Calculations on MgSnS2 (P63mc) with vdW-DF-cx yield a calculated smallest direct gap of 1.799 eV.
Calculations on Rb2CaMgF6 (Fm-3m) with r²SCAN+D3(BJ) yield a calculated smallest direct gap of 8.041 eV.
Calculations on Mo<sub>6</sub>NbTa<sub>2</sub> (#162) with HSE06 yield a calculated band gap of 0.00 eV.
Calculations on F (R-3m) (at 2 GPa) with HSE06+D3 yield a lowest optical phonon at the zone centre (negative if imaginary) of 32.75 cm⁻¹.
With r2SCAN, we obtain for LuHfZr2N (P4/mmm) a density of 9.440 g/cm³, a mean distance to the nearest neighbour of 2.466 Å, a lattice constant a of 4.667 Å, a lattice constant c of 4.442 Å and a mean distance from the Lu site to its 12 nearest neighbours of 3.247 Å.
With rVV10, we obtain for GeMoS<sub>6</sub>Zr (#156) a formation energy of -0.85 eV per atom.
With mTASK, we obtain for GaN (strained +3% in shear between [0001] and [1-100]) a calculated smallest direct gap of 2.745 eV. Experimentally, unstrained GaN (2H, P63mc) has a band gap of 3.44 eV (direct).
With MACE-MPA-0 (machine-learned potential), we obtain for HfSi<sub>4</sub>W<sub>2</sub>Zr (#6) a bulk modulus of 162 GPa.
Calculations on Al<sub>4</sub>Si (#87) with SCAN+rVV10 yield a density of states within about 0.2 eV of the Fermi level of 0.378 states/eV per atom.
Calculations on La<sub>2</sub>MgSr (#225) with HSE06 (remark: without LO-TO splitting) yield a highest zone-center phonon of 155 cm⁻¹.
Calculations on SSeSnZn (#8) with r2SCAN yield a static dielectric constant of 10.0.
With r2SCAN, we obtain for TiZrB2 (Amm2) (on the lattice of TiTaB2) a density of states within about 0.2 eV of the Fermi level of 0.614 states/eV per atom, a mean Fermi velocity of 3.533 10⁵ m/s, a Drude plasma energy (mean over directions) of 4.951 eV and a resistivity times mean free path, ρλ (mean over directions) of 9.054 10⁻¹⁶ Ω m².